Formula	Case	Functional	Remark	Result
clean GaN(10-10)	reaction NH2N(CH3)2(g) → NH2* + N(CH3)2* (dissociative adsorption; NH2 goes to the N atom and N(CH3)2 to the Ga atom) at two top atoms that face each other across a trough (bare Ga and bare N), 1.32 nm² cell	RPBE//r2SCAN+rVV10	not checked against measurements	E_ads before reaction (negative = bound) -1.05 eV; reaction energy from separated reactants to product -0.33 eV
fluorinated α-Al2O3(1-102), with 8.2 terminal F and 8.2 bridging F per nm²	etch step *AlF + *O + HCl(g) → *AlF-Cl + *O-H (HCl splitting its H-Cl bond), at a site with one Al that starts bonded to O at 1.83, O at 1.85, O at 1.88, O at 1.94, O at 2.00 and F at 1.93 Å, 1.22 nm² cell	RPBE//r2SCAN+rVV10	not checked against measurements; the surface is metastable, as it has a lower form	adsorption energy E_ads before reaction (negative = exothermic) 0.07 eV
Ge(100)-(2×1) with one OH and one H per dimer, all OH on the same side of the dimer row	reaction O-H* + ZrCp(NMe2)3 → O-Zr(C5H5)(NMe2)2* + HNMe2 (first ligand exchange), 1.28 nm² cell	HSE06-D3(BJ)//r2SCAN+rVV10	not checked against measurements	E_ads before reaction (negative = bound) -1.10 eV; reaction energy ΔE, separated reactants → separated products -1.67 eV; energy of the separated products relative to the separated reactants, at the best site found -1.78 eV; energy of reaction from isolated reactants to adsorbed products, before any product desorbs -2.32 eV; energy required to desorb the gaseous product 0.65 eV
SiO2(101) (α-cristobalite, 4.9 single silanols/nm²)	reaction O-Al(iBu)2* + NH3 → O-Al(iBu)(NH2)* + isobutane (co-reactant's ligand exchange; following O-H* + Al(iBu)3 → O-Al(iBu)2* + isobutane; the grafted Al is bonded to one O and one OH of the surface), 1.63 nm² cell	r2SCAN+rVV10	not checked against measurements; includes a rearrangement of the surface	adsorption energy E_ads of the reactant (negative = exothermic) -1.17 eV
bare InP(110)	reaction InMe3 → InMe2* + Me* (dissociative adsorption), 1.47 nm² cell	HSE06-D3(BJ)//r2SCAN+rVV10	not checked against measurements	E_ads before reaction (negative = bound) -1.53 eV; reaction energy from separated reactants to product -1.73 eV; E_rxn at the most stable site found (product vs. separated reactants) -1.87 eV
bare InAs film surface, (110) orientation	reaction InMe3 → InMe2* + Me* (dissociative adsorption), 1.57 nm² cell	RPBE//r2SCAN+rVV10	not checked against measurements	E_ads before reaction (negative = bound) 0.03 eV; reaction energy from separated reactants to product -0.17 eV
(110)-oriented CuCl surface	ligand transfer Cl* + HBr → Br* + HCl, which hands Br to a top Cu atom (originally bonded to 3 Cl), 1.60 nm² cell	HSE06-D3(BJ)//r2SCAN+rVV10	not checked against measurements; the whole slab distorted, so it may not be the real surface	E_ads before reaction (negative = bound) -0.43 eV; overall reaction energy, separated reactants to separated products -0.32 eV; energy of reaction from the isolated reactants to the adsorbed products, without desorption -0.66 eV; E_des(product) 0.34 eV
clean Si(100)-p(2×2) with buckled dimers	reaction HfCp(NMe2)3 → Hf(C5H5)(NMe2)2* + NMe2* (dissociative adsorption), 1.18 nm² cell	HSE06-D3(BJ)//r2SCAN+rVV10	not checked against measurements	E_ads before reaction (negative = bound) -2.36 eV
unpassivated GaP(110) surface	etch step *GaF + HF(g) → *GaF-F + H (on 1 P) (HF splitting its H-F bond; once the site has reacted with 1 HF), 1.25 nm² cell	RPBE//r2SCAN+rVV10	not checked against measurements	E_ads before reaction (negative = bound) -0.52 eV
β-phase Si3N4(0001) at coverages of 6.0 NH2 nm⁻² and 6.0 NH nm⁻²	reaction N-Ti(NH2)2(NMe2)* + NH3 → N-Ti(NH2)3* + HNMe2 (co-reactant's ligand exchange; following N-H* + Ti(NMe2)4 → N-Ti(NMe2)3* + HNMe2 and then N-Ti(NMe2)3* + NH3 → N-Ti(NH2)(NMe2)2* + HNMe2 and then N-Ti(NH2)(NMe2)2* + NH3 → N-Ti(NH2)2(NMe2)* + HNMe2; the grafted Ti is bonded to one NH of the surface), 1.50 nm² cell	HSE06-D3(BJ)//r2SCAN+rVV10	not checked against measurements	adsorption energy E_ads of the reactant (negative = exothermic) -0.45 eV; overall reaction energy ΔE (isolated reactants → isolated products) 0.29 eV; E(adsorbed products before desorption) − E(separated reactants) 0.21 eV; ΔE_des (gaseous product) 0.08 eV
MgCl2(10-14)	ligand transfer Cl* + CH3COOH → CH3COO* + HCl, which hands CH3COO to a top Mg atom (originally bonded to 5 Cl), 1.56 nm² cell	HSE06-D3(BJ)//r2SCAN+rVV10	not checked against measurements	E_ads before reaction (negative = bound) -1.11 eV; overall reaction energy, separated reactants to separated products 0.05 eV; energy of reaction from the isolated reactants to the adsorbed products, without desorption -0.26 eV; E_des(product) 0.31 eV; reaction energy with the surface in its lowest-energy configuration found, separated reactants to separated products -0.16 eV
α-AlF3(01-12) with one added AlF3 unit	ligand transfer F* + SnCl4 → Cl* + SnFCl3, which hands Cl to the added Al atom (originally bonded to 5 F), 1.92 nm² cell	r2SCAN+rVV10	not checked against measurements	E_ads before reaction (negative = bound) -1.53 eV; overall reaction energy, separated reactants to separated products 0.64 eV; energy of reaction from the isolated reactants to the adsorbed products, without desorption -1.41 eV; E_des(product) 2.04 eV
bare Pd(111) facet	reaction WCl5 → WCl4* + Cl* (dissociative adsorption), 1.05 nm² cell	RPBE//r2SCAN+rVV10	not checked against measurements; its electronic state is in doubt	E_ads before reaction (negative = bound) -0.70 eV; reaction energy from separated reactants to product -0.58 eV; E_rxn at the most stable site found (product vs. separated reactants) -1.02 eV
hydroxylated bixbyite Y2O3(111) with 3.1 bridging OH/nm²	reaction O-H* + WF6 → O-WF5* + HF (first ligand exchange), 1.94 nm² cell	ωB97M-V//r2SCAN+rVV10	not checked against measurements; a more strongly bound state lies off this path	E_ads before reaction (negative = bound) -3.32 eV
AlN(0001) with H background coverage around the reaction site	reaction AlCH3(g) + NH2* → NH(AlH(CH3))* (insertion in a surface bond) at a surface Al atom, H on three top atoms in four, a neighbouring Al bears H, 1.00 nm² cell	rev-vdW-DF2//r2SCAN+rVV10	not checked against measurements; the path was followed in a higher electronic state; the surface has already gained unpaired spins; the surface rearranged as it relaxed	E_ads before reaction (negative = bound) -1.90 eV
H-terminated Si0.5Ge0.5(100)-(2×1) with one H per dimer atom	etch step Cl2(g) → Cl (on a further Ge) + Cl (on a further Si), with the surface's Ge-Si parted (the first reaction of Cl2 near the Si-Ge dimer bond of (*GeH)(*Si)2SiH), at a site with one Si that starts bonded to H at 1.49, Si at 2.35, Si at 2.36 and Ge at 2.46 Å, 1.22 nm² cell	r2SCAN+rVV10	not checked against measurements; one random arrangement of the alloy	adsorption energy E_ads before reaction (negative = exothermic) -0.26 eV; product energy relative to the separated reactants -3.20 eV